When the product complex of the gas-phase ligand exchange Ni(tmeda)Cl2 + Al(C2H5)3 → Ni(tmeda)(C2H5)Cl + Al(C2H5)2Cl (triplet; tmeda: tetramethylethylenediamine) is calculated with ωB97X-D3(BJ), the Ni-Cl distance (bond that the reaction breaks) is 2.52 Å, the Ni-Cl Mayer bond order (bond that the reaction breaks) is 0.31, the Al-C distance (bond that the reaction breaks) is 4.47 Å, the Al-C Mayer bond order (bond that the reaction breaks) is 0.00, the Ni-C distance (bond that the reaction forms) is 2.01 Å and the Ni-C Mayer bond order (bond that the reaction forms) is 0.90.
We ran ωB97X-D3(BJ) on the prereaction complex for gas-phase formation of Ni(OH)2 and HCl from Ni(OH)Cl and H2O by protonolysis (spin multiplicity 3) and found that its Ni-Cl distance (bond that the reaction breaks) is 2.12 Å, its Ni-Cl Mayer bond order (bond that the reaction breaks) is 0.99, its H-O distance (bond that the reaction breaks) is 0.97 Å, its H-O Mayer bond order (bond that the reaction breaks) is 0.97, its Ni-O distance (bond that the reaction forms) is 2.07 Å and its Ni-O Mayer bond order (bond that the reaction forms) is 0.34.
We ran ωB97X-V on the reactant complex of the gas-phase silylation Ni(acac)2 + SiH2Cl2 → Ni(SiHCl2)(acac) + Hacac (triplet; Hacac: acetylacetone (enol), acac: acetylacetonate) and found that its Ni-Cl distance (additional bond between the two reactants) is 2.79 Å, its Ni-Cl Mayer bond order (additional bond between the two reactants) is 0.16, its total Hirshfeld charge on the first reactant's atoms is -0.01 e and its net spin population on the first reactant's atoms is 1.98.